Crystal	Symmetry	Theory	Incompressibility [GPa]
ordered Zn0.5Hg0.5S0.5Se0.5	Cc	Stillinger-Weber (force field)	70
Hg2CdSSe2	Cmc2_1	PET-MAD-S 1.6+D3(BJ) (machine-learned potential)	52
Hf4Se	I-42d	DFT (PBEsol)	123
WCoPt2	I4/mmm	MACE-MPA-0 (machine-learned potential)	287